Computed values

Ag₅F₄I [I4/m] (+2.25% biaxial strain in the (001) plane) was studied in DFT-HSE06, where its perpendicular strain ε_⊥ along the (001) normal equals -2.055 %. Mn2Co3Al [Cmmm] (-1% uniaxial strain along [001]) was studied in PBEsol+DMFT, where its largest paramagnetic-state d-shell local moment at long times equals 3.141 μ_B and its largest unscreened (instantaneous) d-shell local moment equals 3.389 μ_B. Within r2SCAN+D3(BJ), C₁₀H₁₂P₂O₄ [P1̄] (at 0.5 GPa) is found to have a hole effective mass (harmonic mean over directions) of 1.937 m₀. Within DFT-HSE06, Pb₂ZrSnO₆ [Pmm2] (+1% biaxial strain in the (001) plane) is found to have an electron effective mass m* of 0.35 m₀. Within AM05, FeCoPt [P6₃/mmc] is found to have a total magnetic moment per atom of 1.62 μB per atom. Within PET-OMat-S (machine-learned potential), Ir₂CoNiSi₂ [P3m1] is found to have a VRH shear modulus G of 48.44 GPa, a Young's modulus (Voigt–Reuss–Hill average) of 136.1 GPa, an elastic stiffness c11 of 324.9 GPa, an elastic stiffness c12 of 271.2 GPa, an elastic stiffness c13 of 165.8 GPa and an elastic stiffness c33 of 313.7 GPa. Within DFT-r2SCAN, Pb₂Ti₄O₉F₂ [C2/m] (+2% biaxial strain in the (010) plane) (remark: doubtful) is found to have a hole effective mass (harmonic mean over directions) of 3.285 m₀. MnCo₂Pb [Fm3̄m] was studied in SevenNet-0 (machine-learned potential), where its volume per atom equals 14.2 Å³ per atom. Co₃Ga₂B₂ [Cmmm] was studied in MACE-MPA-0 (machine-learned potential) (remark: without LO-TO splitting), where its ω_max(Γ) equals 788 cm-1. ordered In₀.₅Ga₀.₂₅Al₀.₂₅Sb₀.₅As₀.₅ [Cm] (+1.6% uniaxial strain along [001], other dimensions held) was studied in DFT-r2SCAN, where its mean distance to the closest neighbouring atom equals 2.579 Å, its minimum first-shell coordination distance d_min of Al equals 2.461 Å and its longest Al bond length in the first coordination shell equals 2.774 Å. Within DFT-PBEsol, CaPd₃Si₂ [P6/mmm] is found to have a volume per atom of 16.7 Å³ per atom. Within revTPSS, ScPb₂TaO₆ [P4/mmm] (at 16 GPa) (remark: doubtful) is found to have a hole effective mass (harmonic mean over directions) of 0.422 m₀.